First-principles data

Formula, Symmetry, Case, Theory, Density of states N(E) averaged over approximately EF ± 0.2 eV [states/eV per atom], avg. Fermi velocity vF [10⁵ m/s], Orientationally averaged unscreened plasma frequency [eV], ab-plane unscreened plasma frequency [eV], Drude plasma frequency for light polarized along c [eV], Direction-averaged resistivity scaling figure of merit (ρ0λ) [10⁻¹⁶ Ω m²]
NbRh2Zn, P4/mmm, on the lattice of MoRh2Zn, r2SCAN, 0.662, 5.913, 7.258, 7.267, 7.242, 6.281